DFT results

Within r2SCAN+rVV10, perovskite (SrTiO<sub>3</sub>)_4 containing 1 substitutional Ba at Sr positions (film orientation: (001), biaxial strain: -1%, SG: P4mm, axes: pseudocubic, a ≤ b) (remark: not checked against measurements; for one orientation of the dopants; omits the quantum motion that keeps real SrTiO3 non-polar; includes local shifts around the defects) is found to have a polar displacement parallel to a averaged over titanium sites of 0.000 Å, a mean Ti polar displacement along the b axis of 0.000 Å and an average polar displacement of Ti along c of 0.112 Å. An O atom (bonded to 1 In, 1 Ga and 2 Zn; to 1 In, 1 Ga and 1 Zn without the defect; 3.40 Å from the defect) at an O vacancy (charge 0; the missing O was bonded to 2 In, 1 Ga and 1 Zn; nearest metals Ga at 1.7 Å, In at 2.1 Å, In at 2.4 Å, Zn at 2.7 Å and Zn at 2.9 Å) in amorphous multicomponent oxide with In, Ga and Zn cations in a mole ratio of 2:1:3 was studied in HSE06 on r2SCAN geometries (remark: such values missed their lab check; a learned potential made the glass; it may ionize in a larger cell), where its C_Q(¹⁷O) equals 3.12 MHz. Within HISS, Rh on Hf's site in monoclinic HfO2 (P21/c) (net spin 3 μB at charge +2 and 2 μB at charge +1) (remark: the same atoms are lower as another defect; the spin is unsure; the host itself traps this carrier about as well; this method missed its lab check) is found to have a double donor level (2+/1+) above E<sub>v</sub> of 0.80 eV and a double donor level (2+/1+) below E<sub>c</sub> of 5.78 eV. an adlayer of Me-amd on Al-terminated θ-CuAl2(001) (1.46 nm² cell, Me-amd: N,N'-dimethylacetamidinate) was studied in RPBE//rev-vdW-DF2 (remark: not checked against measurements; the surface itself rearranges; at best metastable in rev-vdW-DF2; may be far too high, as forms that rebuild the surface were set aside), where its average formation energy per adsorbate at a coverage of 4.8 nm⁻², relative to gas-phase CH<sub>4</sub>, NH<sub>3</sub> and H<sub>2</sub> equals 6.52 eV.